Calculated properties

HSE06-D3(BJ)//r2SCAN+rVV10 gives the etch step (*Ge)3Ge(OH) + H2O(g) + H2O(g) → (*Ge)2Ge(OH)2 + *GeH + H2O(g) (H2O breaking the Ge-Ge back bond, with a second H2O as the proton's relay) on H-covered Ge(111) with one adatom bound to each topmost Ge (in-plane cell area of 1.25 nm²) (remark: its k-points omit Γ, so the gap may be too wide) a slab LUMO energy vs. vacuum after reaction, with any gas-phase product removed of -3.16 eV. HSE06-D3(BJ)//r2SCAN+rVV10 gives the etch step (*O)3Si(CH3) + CF3(g) → (*O)3Si(CH2•) + CHF3(g) (CF3• taking H) on α-cristobalite SiO2(101) with 4.9 single silanols per nm² (1.63 nm² cell) a slab LUMO energy vs. vacuum after reaction, with any gas-phase product removed of -2.90 eV.